{"compound": "a-In–Ga–Zn–O with cation ratio In:Ga:Zn = 3:1:1", "system": "metal atom (of those within 4 Å) whose 1s level changes most at interstitial H (charge +1)", "method": "HSE06 on r²SCAN geometries", "remark": "such values missed their lab check, which had only other elements; a learned potential made the glass; some sites aren't minima in HSE06; some sites include a lasting rearrangement of the glass", "size of the quadrupole coupling C_Q of ¹¹⁵In (mean over 22 sites where that is In) [MHz]": 238, "size of the quadrupole coupling C_Q of ¹¹⁵In (lowest of 22 sites where that is In) [MHz]": 154, "size of the quadrupole coupling C_Q of ¹¹⁵In (highest of 22 sites where that is In) [MHz]": 401, "scatter (1σ) of the size of the quadrupole coupling C_Q of ¹¹⁵In (over 22 sites where that is In) [MHz]": 67, "size of the quadrupole coupling C_Q of ¹¹⁵In (mean over the 8 sites where it's bonded to 5 O) [MHz]": 257, "size of the quadrupole coupling C_Q of ¹¹⁵In (mean over the 13 sites where it's bonded to 6 O) [MHz]": 220}
{"compound": "amorphous In-Ga-Zn oxide (In:Ga:Zn = 5:1:3)", "system": "metal with a share of the trapped electrons at an O vacancy holding one H (charge -1; with two electrons trapped on metals)", "method": "LAK on r²SCAN geometries", "remark": "such values missed their lab check, which had only other elements; a learned potential made the glass; most sites may ionize in a larger cell; most sites are probably less stable than at charge +1", "size of the quadrupole coupling C_Q of ¹¹⁵In (mean over 30 sites where that is In) [MHz]": 257, "size of the quadrupole coupling C_Q of ¹¹⁵In (lowest of 30 sites where that is In) [MHz]": 82, "size of the quadrupole coupling C_Q of ¹¹⁵In (highest of 30 sites where that is In) [MHz]": 431, "scatter (1σ) of the size of the quadrupole coupling C_Q of ¹¹⁵In (over 30 sites where that is In) [MHz]": 88, "size of the quadrupole coupling C_Q of ¹¹⁵In (mean over the 20 sites where it's bonded to 4 O) [MHz]": 245, "size of the quadrupole coupling C_Q of ¹¹⁵In (mean over the 6 sites where it's bonded to 5 O) [MHz]": 203}
{"compound": "a-In–Ga–Zn–O with cation ratio In:Ga:Zn = 4:1:1", "system": "nearest metal to an H on metal at interstitial H (charge -1)", "method": "HSE06 on r²SCAN geometries", "remark": "such values missed their lab check, which had only other elements; a learned potential made the glass; some sites aren't minima in HSE06; some sites include a lasting rearrangement of the glass; most sites probably have a lower form", "size of the quadrupole coupling C_Q of ¹¹⁵In (mean over 15 sites where that is In) [MHz]": 267, "size of the quadrupole coupling C_Q of ¹¹⁵In (lowest of 15 sites where that is In) [MHz]": 176, "size of the quadrupole coupling C_Q of ¹¹⁵In (highest of 15 sites where that is In) [MHz]": 397, "scatter (1σ) of the size of the quadrupole coupling C_Q of ¹¹⁵In (over 15 sites where that is In) [MHz]": 69, "size of the quadrupole coupling C_Q of ¹¹⁵In (mean over the 9 sites where it's bonded to 4 O and 1 H) [MHz]": 251}
{"compound": "a-In–Ga–Zn–O with cation ratio In:Ga:Zn = 1:1:2", "system": "metal with a share of the trapped electrons at interstitial H (charge -1; with two electrons trapped on metals)", "method": "HSE06 on r²SCAN geometries", "remark": "such values missed their lab check, which had only other elements; a learned potential made the glass; most sites may ionize in a larger cell; some sites aren't minima in HSE06; most sites include a lasting rearrangement of the glass; most sites are probably less stable than at charge +1", "size of the quadrupole coupling C_Q of ¹¹⁵In (mean over the 5 sites where it's bonded to 5 O) [MHz]": 195}